Simulation summary

In3GaAs4 (space group Amm2) by PET-MAD-S 1.6+D3(BJ) (machine-learned potential) => heat of formation -0.4 eV per atom
stannite-type copper zinc silicon sulfide by r2SCAN => heat of formation -0.7 eV per atom
Fr2Se3 (space group Cmc21, #36) by LDA+SOC (remark: doubtful: it includes the strain energy of another functional's geometry) => heat of formation -0.8 eV per atom
Sc2SnP (space group Cmcm, #63) by r2SCAN => heat of formation -1.1 eV per atom